In3BP4 [Amm2, #38]
functional: GGA-PBEsol
formation energy: 0.02 eV per atom

ZnAl4Sb4S [R3m, #160]
functional: rSCAN
remark: doubtful: it includes the strain energy of another functional's geometry
formation energy: -0.37 eV per atom